{"compound": "PtNi", "space_group": "I4/mmm, no. 139", "method": "r²SCAN + spin-orbit coupling", "magneto-crystalline anisotropy energy density K_MCA [MJ/m³]": 0.36, "magneto-crystalline anisotropy energy E_MCA [meV per magnetic atom]": 0.059}
{"compound": "Cr2GaInO6", "space_group": "R3, no. 146", "method": "r²SCAN + spin-orbit coupling", "magneto-crystalline anisotropy energy density K_MCA [MJ/m³]": 0.018, "magneto-crystalline anisotropy energy E_MCA [meV per magnetic atom]": 0.0059}
{"compound": "Ga2Rh4CrSc", "space_group": "P4/mmm, no. 123", "method": "r²SCAN + spin-orbit coupling", "magneto-crystalline anisotropy energy density K_MCA [MJ/m³]": 0.076, "magneto-crystalline anisotropy energy E_MCA [meV per magnetic atom]": 0.054}
{"compound": "Sr3VB3O9", "space_group": "R-3, no. 148", "method": "r²SCAN + spin-orbit coupling", "magneto-crystalline anisotropy energy density K_MCA [MJ/m³]": -0.11, "magneto-crystalline anisotropy energy E_MCA [meV per magnetic atom]": -0.13}
{"compound": "CoMoTi2", "space_group": "P4/mmm, no. 123", "method": "r²SCAN + spin-orbit coupling", "magneto-crystalline anisotropy energy density K_MCA [MJ/m³]": -0.14, "magneto-crystalline anisotropy energy E_MCA [meV per magnetic atom]": -0.050}
{"compound": "CuMnRhSe4", "space_group": "Imma", "method": "r²SCAN + spin-orbit coupling", "magneto-crystalline anisotropy energy density K_MCA [MJ/m³]": 0.22, "magneto-crystalline anisotropy energy E_MCA [meV per magnetic atom]": 0.19, "μ₀H_a [T]": 2.1, "magnetic hardness parameter": 2.03, "upper bound on (BH)_max [kJ/m³]": 13}
{"compound": "CrVP", "space_group": "P-62m, no. 189", "method": "r²SCAN + spin-orbit coupling", "magneto-crystalline anisotropy energy density K_MCA [MJ/m³]": 0.062, "magneto-crystalline anisotropy energy E_MCA [meV per magnetic atom]": 0.010}
{"compound": "InMnCl6", "space_group": "C2, no. 5", "method": "r²SCAN + spin-orbit coupling", "magneto-crystalline anisotropy energy density K_MCA [MJ/m³]": 0.0054, "magneto-crystalline anisotropy energy E_MCA [meV per magnetic atom]": 0.0067}
{"compound": "AlFeCa2O5", "space_group": "Pnma, no. 62", "method": "r²SCAN + spin-orbit coupling", "magneto-crystalline anisotropy energy density K_MCA [MJ/m³]": 0.015, "magneto-crystalline anisotropy energy E_MCA [meV per magnetic atom]": 0.0097}
{"compound": "Co3TiSc2", "space_group": "Cmmm, no. 65", "method": "r²SCAN + spin-orbit coupling", "magneto-crystalline anisotropy energy density K_MCA [MJ/m³]": 0.0033, "magneto-crystalline anisotropy energy E_MCA [meV per magnetic atom]": 0.0006}
{"compound": "VHfSc2O6", "space_group": "R3, no. 146", "method": "r²SCAN + spin-orbit coupling", "magneto-crystalline anisotropy energy density K_MCA [MJ/m³]": 0.013, "magneto-crystalline anisotropy energy E_MCA [meV per magnetic atom]": 0.0094}
{"compound": "MnLa2CaO6", "space_group": "R-3, no. 148", "method": "r²SCAN + spin-orbit coupling", "magneto-crystalline anisotropy energy density K_MCA [MJ/m³]": 0.048, "magneto-crystalline anisotropy energy E_MCA [meV per magnetic atom]": 0.039}